We ran HISS on Ge on Ga's site with added H near the interface of Al2O3 on cation-terminated In0.5Ga0.5As(001) (interface 1 (cation-terminated upper (001) face of In0.5Ga0.5As under Al2O3), 3.6 Å into In0.5Ga0.5As) (remark: one site in one model; one charge is only metastable; the passivant doesn't stay bonded at the defect; includes a wider rearrangement of the stack; the same calculation in HSE06 missed its lab check) and found that its +2/+1 trap level above the In0.5Ga0.5As valence band edge is 1.11 eV.